According to DFT (PBEsol), ZrSiN$_{2}$F$_{2}$ (Fdd2, #43) has a formation energy per atom of -2.0 eV atom⁻¹.
At the DFT (PBEsol) level, SnSi2Ge (Fmm2) shows a mean Ge–neighbor distance (4 nearest neighbors) of 2.506 Å.
According to r2SCAN meta-GGA, In$_{7}$As$_{6}$Sb (I-4m2, #119) has a formation energy per atom of -0.4 eV atom⁻¹.
According to HSEsol, a (010)-oriented surface of ferroselite (FeSe$_{2}$) (11.6 Å thin film) (remark: doubtful) has a theoretical band-gap energy of 0.8 eV. Experiment gives bulk FeSe2 (orthorhombic, Pnnm) a band gap of 1.0 eV.